Calculated properties

SrNiCuSi<sub>2</sub> (I-4m2, No. 119) was studied in DFT (r2SCAN), where its quadrupole coupling size (Ni) equals 0.461 MHz, its highest NQR line (Ni) equals 0.230 MHz, its field gradient Vzz (Cu) equals 0.88 ×10²¹ V/m², its field gradient's asymmetry (Cu) equals 0.00, its quadrupole coupling size (Cu) equals 4.66 MHz and its highest NQR line (Cu) equals 2.33 MHz. Within DFT (r2SCAN), ScPdAu (Cmcm, No. 63) is found to have a quadrupole coupling size (Pd) of 96.5 MHz and a highest NQR line (Pd) of 27.1 MHz. RbK2ScI6 (R3) was studied in r2SCAN+rVV10, where its quadrupole coupling size (Sc) equals 0.370 MHz and its highest NQR line (Sc) equals 0.079 MHz. Within DFT (r2SCAN), MgTi<sub>2</sub>Pt<sub>2</sub> (P4/mbm, No. 127) is found to have a quadrupole coupling size (Ti) of 20.4 MHz and a highest NQR line (Ti) of 3.93 MHz. Within DFT (r2SCAN), ZrNi<sub>4</sub>Al<sub>8</sub> (I4/mmm, No. 139) is found to have a quadrupole coupling size (Ni) of 12.9 MHz and a highest NQR line (Ni) of 6.52 MHz. Within r2SCAN+U, Li<sub>4</sub>CrNbO<sub>6</sub> (C2, No. 5) is found to have a quadrupole coupling size (Nb) of 18.9 MHz and a highest NQR line (Nb) of 3.04 MHz. Within r2SCAN+rVV10, LaAsSe (I4/mmm, No. 139) is found to have a quadrupole coupling size (As) of 287 MHz, a highest NQR line (As) of 144 MHz, a field gradient Vzz (Se) of -2.24 ×10²¹ V/m² and a field gradient's asymmetry (Se) of 0.00. CuAlO(AsO4) (P21/c) was studied in DFT (r2SCAN), where its quadrupole coupling size (Al) equals 3.85 MHz, its highest NQR line (Al) equals 1.06 MHz, its field gradient Vzz (As) equals -4.25 ×10²¹ V/m², its field gradient's asymmetry (As) equals 0.91, its quadrupole coupling size (As) equals 31.9 MHz and its highest NQR line (As) equals 18.0 MHz. Within r2SCAN+U, K<sub>2</sub>CuCl<sub>4</sub>·2H<sub>2</sub>O (P4<sub>2</sub>/mnm, No. 136) is found to have a quadrupole coupling size (Cu) of 89.0 MHz, a highest NQR line (Cu) of 44.8 MHz, a field gradient Vzz (O) of -16.1 ×10²¹ V/m², a field gradient's asymmetry (O) of 0.43, a quadrupole coupling size (O) of 9.95 MHz and a highest NQR line (O) of 2.89 MHz. Within r2SCAN+rVV10, CuTaTe₃ (Pnma, no. 62) is found to have a quadrupole coupling size (Ta) of 1017 MHz and a highest NQR line (Ta) of 210 MHz. LaCuSnSe3 (Pnma) was studied in DFT (r2SCAN), where its quadrupole coupling size (Cu) equals 8.04 MHz, its highest NQR line (Cu) equals 4.03 MHz, its field gradient Vzz (Sn) equals 6.90 ×10²¹ V/m² and its field gradient's asymmetry (Sn) equals 0.80. Rb2TaI8 (C2/m) was studied in r2SCAN+rVV10, where its quadrupole coupling size (Ta) equals 652 MHz and its highest NQR line (Ta) equals 139 MHz. Within r2SCAN+U, MgMnAu<sub>2</sub>O<sub>6</sub> (C2/c, No. 15) is found to have a quadrupole coupling size (Mn) of 28.6 MHz and a highest NQR line (Mn) of 7.90 MHz. Within DFT (r2SCAN), SrBi(BO<sub>3</sub>)<sub>2</sub> (C2/c, No. 15) is found to have a quadrupole coupling size (Bi) of 40.1 MHz, a highest NQR line (Bi) of 6.21 MHz, a field gradient Vzz (B) of 3.08 ×10²¹ V/m², a field gradient's asymmetry (B) of 0.19, a quadrupole coupling size (B) of 3.03 MHz and a highest NQR line (B) of 1.52 MHz. BaScOsO6 (P312) was studied in DFT (r2SCAN), where its quadrupole coupling size (Sc) equals 5.83 MHz, its highest NQR line (Sc) equals 1.25 MHz, its field gradient Vzz (O) equals -5.08 ×10²¹ V/m², its field gradient's asymmetry (O) equals 0.86, its quadrupole coupling size (O) equals 3.14 MHz and its highest NQR line (O) equals 0.851 MHz. Ra<sub>2</sub>CuO<sub>2</sub>Br (R-3m, No. 166) was studied in r2SCAN+rVV10, where its quadrupole coupling size (Br) equals 11.4 MHz and its highest NQR line (Br) equals 5.70 MHz.